At the TASK level, HgGa2SSe3 (space group P1) shows a hole mass (harmonic mean over directions) of 0.434 m_e. According to r2SCAN meta-GGA, ZnTe (space group R3m, rhombohedral) has a hole mass (harmonic mean over directions) of 0.276 m_e, a shear modulus (Hill average) of 24.95 GPa, a Young's modulus (Hill average) of 64.08 GPa, an elastic constant C11 of 85.63 GPa and an elastic constant C12 of 35.68 GPa. In experiments on ZnTe (F-43m), the shear modulus is 23.5 GPa and the Young's modulus is 61.1 GPa. In experiments on ZnTe (zincblende, F-43m), the hole mass is 0.6 m_e.